[ωB97M-V//ωB97X-D3(BJ)] gaseous Fe(CO)4(CNMe), name: tetracarbonyl(methyl isocyanide)iron: Fe(3d) character of the attached electron's orbital after anion fragmentation = 51 %, C(2p) character of the attached electron's orbital after anion fragmentation = 26 %, O(2p) character of the attached electron's orbital after anion fragmentation = 16 %, RMS radius of the excess-electron orbital in the fragmented anion = 1.6 Å